orthorhombic Sr2GdCu3O7 [Pmmm] / r2SCAN+U / theoretical density: 6.41 g/cm3 / energy relative to competing phases: 34 meV per atom / N(EF): 0.18 per eV per atom
hexagonal TiMoN2 [P-6m2] / r²SCAN / theoretical density: 7.35 g/cm3 / atomisation energy per atom: 6.05 eV per atom / N(EF): 0.443 per eV per atom